Q: What does CCSD(T)//ωB97X-D3(BJ) give for gaseous AlMe(O2CH) (name: (formato)(methyl)aluminium) (remark: not checked against measurements)?
A: The ionization energy without geometry relaxation is 7.36 eV, the adiabatic ionization potential is 6.32 eV, the E(neutral) − E(anion) with both at the neutral equilibrium geometry is 0.60 eV, the EA (adiabatic, to the rearranged anion) is 1.18 eV and the vertical electron detachment energy of the rearranged anion is 2.18 eV.

Q: What does PBE0-D3(BJ)//ωB97X-D3(BJ) give for gaseous Rh(thd)(CO)2 (name: dicarbonyl(2,2,6,6-tetramethyl-3,5-heptanedionato)rhodium) (remark: not checked against measurements)?
A: The ionization energy without geometry relaxation is 8.08 eV, the adiabatic ionization potential is 7.89 eV, the adiabatic electron affinity EA_ad is 0.69 eV and the anion VDE is 1.85 eV.

Task: estimate the PBE0-D3(BJ)//ωB97X-D3(BJ) result for gaseous ReCl5 (name: rhenium pentachloride) (remark: not checked against measurements).
Answer: ionization energy without geometry relaxation 9.36 eV, adiabatic ionization potential 9.37 eV, E(neutral) − E(anion) with both at the neutral equilibrium geometry 3.28 eV, adiabatic electron affinity EA_ad 3.79 eV and anion VDE 4.35 eV

Task: estimate the CCSD(T)//ωB97X-D3(BJ) result for gaseous FeOBr2 (name: dibromooxoiron) (remark: not checked against measurements).
Answer: ionization energy without geometry relaxation 10.34 eV, AIE (cation rearranges) 9.69 eV, adiabatic electron affinity EA_ad 4.17 eV and anion VDE 4.64 eV

Q: What does CCSD(T)//ωB97X-D3(BJ) give for gaseous RuO3F (name: fluorotrioxoruthenium) (remark: not checked against measurements; a large triples correction)?
A: The ionization energy without geometry relaxation is 10.12 eV and the adiabatic ionization potential is 10.01 eV.

Task: estimate the ωB97M-V//ωB97X-D3(BJ) result for gaseous Nb(NH2)3 (name: triamidoniobium) (remark: not checked against measurements).
Answer: ionization energy without geometry relaxation 6.51 eV and adiabatic ionization potential 5.79 eV

Task: estimate the ωB97M-V//ωB97X-D3(BJ) result for gaseous RhCp(CO) (name: carbonyl(cyclopentadienyl)rhodium) (remark: not checked against measurements; a ground state's spin is unsure).
Answer: ionization energy without geometry relaxation 6.98 eV, adiabatic ionization potential 6.74 eV, E(neutral) − E(anion) with both at the neutral equilibrium geometry 1.06 eV and adiabatic electron affinity EA_ad 1.44 eV

Task: estimate the ωB97M-V//ωB97X-D3(BJ) result for gaseous GeCl2(OMe) (name: dichloro(methoxo)germanium) (remark: not checked against measurements).
Answer: ionization energy without geometry relaxation 9.20 eV, adiabatic ionization potential 8.02 eV, E(neutral) − E(anion) with both at the neutral equilibrium geometry 2.47 eV, adiabatic electron affinity EA_ad 3.57 eV and anion VDE 4.35 eV

Q: What does B2GP-PLYP-D3(BJ)//ωB97X-D3(BJ) give for gaseous Sb(OEt)3 (name: triethoxoantimony) (remark: not checked against measurements)?
A: The ionization energy without geometry relaxation is 9.58 eV, the AIE (cation rearranges) is 8.38 eV, the adiabatic electron affinity EA_ad is 0.21 eV and the anion VDE is 2.03 eV.

Task: estimate the B2GP-PLYP-D3(BJ)//ωB97X-D3(BJ) result for gaseous GaCl2Br (name: bromodichlorogallium).
Answer: ionization energy without geometry relaxation 11.28 eV

Q: What does B2GP-PLYP-D3(BJ)//ωB97X-D3(BJ) give for gaseous Se(OH)(OiPr) (name: hydroxo(isopropoxo)selenium) (remark: not checked against measurements)?
A: The ionization energy without geometry relaxation is 8.63 eV, the adiabatic electron affinity EA_ad is 0.79 eV and the anion VDE is 2.89 eV.

Task: estimate the ωB97M-V//ωB97X-D3(BJ) result for gaseous SnH2I (name: dihydridoiodotin) (remark: not checked against measurements).
Answer: ionization energy without geometry relaxation 8.32 eV, adiabatic ionization potential 7.55 eV and adiabatic electron affinity EA_ad 2.68 eV

Task: estimate the PBE0-D3(BJ)//ωB97X-D3(BJ) result for gaseous WSF4 (name: tetrafluorosulfidotungsten) (remark: not checked against measurements).
Answer: ionization energy without geometry relaxation 11.63 eV, adiabatic ionization potential 10.96 eV, E(neutral) − E(anion) with both at the neutral equilibrium geometry 1.88 eV, adiabatic electron affinity EA_ad 2.28 eV and anion VDE 2.83 eV

Q: What does r2SCAN-D4//ωB97X-D3(BJ) give for gaseous GaMe(tBu) (name: (tert-butyl)(methyl)gallium) (remark: not checked against measurements)?
A: The ionization energy without geometry relaxation is 6.71 eV, the adiabatic ionization potential is 5.81 eV, the E(neutral) − E(anion) with both at the neutral equilibrium geometry is 0.63 eV, the adiabatic electron affinity EA_ad is 1.03 eV and the anion VDE is 1.27 eV.

Q: What does CCSD(T)//ωB97X-D3(BJ) give for gaseous SeBr3 (name: selenium tribromide) (remark: not checked against measurements)?
A: The ionization energy without geometry relaxation is 8.76 eV, the adiabatic ionization potential is 7.83 eV, the E(neutral) − E(anion) with both at the neutral equilibrium geometry is 3.07 eV, the adiabatic electron affinity EA_ad is 3.98 eV and the anion VDE is 4.25 eV.

Q: What does B2GP-PLYP-D3(BJ)//ωB97X-D3(BJ) give for gaseous GeH3(CF3) (name: (trifluoromethyl)germane) (remark: not checked against measurements)?
A: The ionization energy without geometry relaxation is 11.92 eV and the adiabatic ionization potential is 10.47 eV.

Q: What does CCSD(T)//ωB97X-D3(BJ) give for gaseous Mo(O)H (name: hydridooxomolybdenum) (remark: not checked against measurements)?
A: The ionization energy without geometry relaxation is 7.98 eV, the adiabatic ionization potential is 7.83 eV and the E(neutral) − E(anion) with both at the neutral equilibrium geometry is 1.14 eV.

Task: estimate the ωB97M-V//ωB97X-D3(BJ) result for gaseous GeH2FCl (name: chlorofluorogermane).
Answer: ionization energy without geometry relaxation 11.81 eV

Q: What does PBE0-D3(BJ)//ωB97X-D3(BJ) give for gaseous O2CH (name: the neutral radical of the formato ligand) (remark: not checked against measurements)?
A: The ionization energy without geometry relaxation is 11.86 eV, the AIE (cation rearranges) is 7.65 eV, the E(neutral) − E(anion) with both at the neutral equilibrium geometry is 3.05 eV and the anion VDE is 3.64 eV.

Q: What does B2GP-PLYP-D3(BJ)//ωB97X-D3(BJ) give for gaseous RhI (name: rhodium monoiodide) (remark: not checked against measurements; includes a large, rough spin-orbit shift)?
A: The ionization energy without geometry relaxation is 8.29 eV.

Task: estimate the ωB97M-V//ωB97X-D3(BJ) result for gaseous LuOCl (name: chlorooxolutetium) (remark: not checked against measurements).
Answer: ionization energy without geometry relaxation 9.17 eV, adiabatic ionization potential 8.66 eV, E(neutral) − E(anion) with both at the neutral equilibrium geometry 1.52 eV, adiabatic electron affinity EA_ad 1.63 eV and anion VDE 1.69 eV

Q: What does CCSD(T)//ωB97X-D3(BJ) give for gaseous RhO2 (name: rhodium dioxide) (remark: not checked against measurements)?
A: The ionization energy without geometry relaxation is 10.26 eV, the adiabatic ionization potential is 10.26 eV, the E(neutral) − E(anion) with both at the neutral equilibrium geometry is 2.54 eV and the adiabatic electron affinity EA_ad is 2.70 eV.

Task: estimate the r2SCAN-D4//ωB97X-D3(BJ) result for gaseous Ta(NtBu)H2 (name: (tert-butylimido)dihydridotantalum) (remark: not checked against measurements).
Answer: ionization energy without geometry relaxation 7.38 eV, adiabatic ionization potential 6.98 eV and E(neutral) − E(anion) with both at the neutral equilibrium geometry 0.65 eV

Task: estimate the ωB97M-V//ωB97X-D3(BJ) result for gaseous Pt(PF3)2 (name: bis(trifluorophosphine)platinum) (remark: not checked against measurements).
Answer: ionization energy without geometry relaxation 9.08 eV, adiabatic ionization potential 8.39 eV, E(neutral) − E(anion) with both at the neutral equilibrium geometry 0.66 eV, adiabatic electron affinity EA_ad 1.05 eV and anion VDE 1.36 eV

Task: estimate the B2GP-PLYP-D3(BJ)//ωB97X-D3(BJ) result for gaseous BCl3(AsH3) (name: (arsine)trichloroboron) (remark: not checked against measurements).
Answer: ionization energy without geometry relaxation 10.27 eV, EA_ad (anion is a loosely bound fragment complex) 1.78 eV and anion VDE (anion is a weakly bound complex of fragments) 4.98 eV

Task: estimate the B2GP-PLYP-D3(BJ)//ωB97X-D3(BJ) result for gaseous TaI (name: tantalum monoiodide) (remark: not checked against measurements; a ground state's spin is unsure).
Answer: ionization energy without geometry relaxation 6.87 eV and adiabatic ionization potential 6.81 eV

Q: What does PBE0-D3(BJ)//ωB97X-D3(BJ) give for gaseous CF2Cl2 (name: dichlorodifluoromethane)?
A: The ionization energy without geometry relaxation is 11.86 eV and the adiabatic ionization potential is 11.39 eV.

Q: What does r2SCAN-D4//ωB97X-D3(BJ) give for gaseous GaCl3(AsH3) (name: (arsine)trichlorogallium) (remark: not checked against measurements)?
A: The ionization energy without geometry relaxation is 10.17 eV, the E(neutral) − E(anion) with both at the neutral equilibrium geometry is 0.36 eV, the EA_ad (anion is a loosely bound fragment complex) is 1.62 eV and the anion VDE (anion is a weakly bound complex of fragments) is 3.42 eV.

Q: What does PBE0-D3(BJ)//ωB97X-D3(BJ) give for gaseous NiMe2 (name: dimethylnickel) (remark: not checked against measurements; a ground state's spin is unsure)?
A: The ionization energy without geometry relaxation is 8.57 eV, the adiabatic ionization potential is 7.61 eV and the adiabatic electron affinity EA_ad is 1.47 eV.

Q: What does PBE0-D3(BJ)//ωB97X-D3(BJ) give for gaseous AlF3 (name: aluminium trifluoride)?
A: The ionization energy without geometry relaxation is 14.37 eV and the adiabatic ionization potential is 13.97 eV.

Q: What does PBE0-D3(BJ)//ωB97X-D3(BJ) give for gaseous Ir(MeCp)2 (name: bis(methylcyclopentadienyl)iridium) (remark: not checked against measurements)?
A: The ionization energy without geometry relaxation is 4.39 eV, the adiabatic ionization potential is 3.80 eV, the adiabatic electron affinity EA_ad is 0.37 eV and the anion VDE is 1.23 eV.

Task: estimate the B2GP-PLYP-D3(BJ)//ωB97X-D3(BJ) result for gaseous HfEt (name: ethylhafnium) (remark: not checked against measurements).
Answer: ionization energy without geometry relaxation 6.27 eV and AIE (cation rearranges) 6.26 eV